Calculated properties

Compound; Symmetry; System; Functional; Remark; Result; observed
Pb2GeTe3; P3m1; -; SevenNet-0 (machine-learned potential); doubtful; V/N 32.5 Å3/atom; -
CoTi; Pm-3m; using the CoFe cell parameters; LAK; doubtful; spin polarization near E_F 68.66 %; -
GaAlBN3; P3m1; -; DFT (LDA); -; formation enthalpy -1.08 eV atom⁻¹; -
NiCoPtAl3; P4mm; -; DFT (PBE); -; "density ρ 8.503 g/cc; average nearest-neighbour interatomic distance 2.523 Å; a-axis lattice constant 2.873 Å; c 9.316 Å; average distance from the Ni site to its 14 nearest neighbors 2.693 Å"; -
InAlO3; P63/mmc; -; PBE+D3(BJ); -; V/N 11.1 Å3/atom; -
GaNbS2Se2; Pm; -; r2SCAN+rVV10; doubtful: it includes the strain energy of another functional's geometry; formation enthalpy -0.76 eV atom⁻¹; -
Sr2HfTiO6; Pmm2; -; SevenNet-0 (machine-learned potential); without LO-TO splitting; maximum zone-center phonon frequency (no LO-TO splitting) 744 cm^-1; -
alpha-aluminum; -; relaxed from fcc; DFT (PBE); -; "density ρ 2.722 g/cc; average nearest-neighbour interatomic distance 2.855 Å; a-axis lattice constant 4.038 Å; smallest separation between any aluminum atom and another atom 2.855 Å"; density 2.7 g/cm³ (cast), a = 4.05 Å
ordered Zr0.5Ti0.5Si; Cmmm; -; MACE-MPA-0 (machine-learned potential); -; bulk elastic modulus 115 GPa; -
RbYOSe; Pmm2; -; MACE-MPA-0 (machine-learned potential); doubtful: it relaxed to a cell whose proportions differ from the given one's by over 8%; formation enthalpy -2.04 eV atom⁻¹; -
aluminium sulphide; R-3c; -; DFT (PBEsol); -; "density ρ 2.920 g/cc; average nearest-neighbour interatomic distance 2.371 Å; a-axis lattice constant 6.023 Å; c 16.30 Å; average distance from the Al site to its 6 nearest neighbors 2.408 Å"; density 2.36 g/cm³ (γ)
Li2NbBiO6; R-3; +1.6% biaxial strain in the (0001) plane; DFT (PBEsol); -; strain component in the direction normal to (0001) -1.496 %; -